DFT results

Calculations on Ag2SeI4 [I4/m] with r²SCAN yield a static relative permittivity of 13.2.
Calculations on KH2SI [Pmma] with PBEsol yield a static relative permittivity of 5.1.
With PBEsol, we obtain for RbK₂P [Fm3̄m] (remark: doubtful) a static relative permittivity of 19.3.
With PBEsol, we obtain for AuNbF$_{6}$ [No. 225] a static relative permittivity of 7.4.
Calculations on CsIrTe$_{2}$ [No. 166] (uniaxially strained by +0.75% along [0001]) with PBEsol (remark: doubtful) yield a static relative permittivity of 16.1.
With r²SCAN, we obtain for MgOF [No. 12] a static relative permittivity of 7.9.
With r2SCAN+D3(BJ), we obtain for CaCdH$_{2}$O$_{2}$F$_{2}$ [No. 6] a static relative permittivity of 7.1.
Calculations on Li$_{2}$MgZnH$_{6}$ [No. 146] with r²SCAN yield a static relative permittivity of 14.0.
With PBEsol, we obtain for B$_{6}$NP$_{5}$ [No. 25] (remark: doubtful) a static relative permittivity of 10.7.
Calculations on CuBiW$_{2}$O$_{8}$ [No. 1] (under biaxial strain of -1% in the (001) plane) with r²SCAN yield a static relative permittivity of 45.0.
Calculations on chalcopyrite AgAlS$_{2}$ (uniaxially strained by +1% along [001]) with PBEsol yield a static relative permittivity of 8.3.
With PBEsol, we obtain for ZnSiN$_{2}$ [No. 160] (remark: doubtful) a static relative permittivity of 10.8.
Calculations on A-La$_{2}$O$_{3}$ (uniaxially strained by -3% along [11$\bar{2}$0]) with PBEsol yield a static relative permittivity of 26.0. Experiment gives unstrained La2O3 (hexagonal, P-3m1) a static permittivity of 30.
With PBEsol, we obtain for SrSnO$_{2}$ [No. 59] (remark: doubtful) a static relative permittivity of 9.6.
With PBEsol, we obtain for CsBrF6 [R-3m] (on the lattice of CsClF6) a static relative permittivity of 6.4.
Calculations on SrGaAlTeSe$_{3}$ [No. 39] (at the lattice parameters of SrInAlTeSe$_{3}$) with r²SCAN yield a static relative permittivity of 11.5.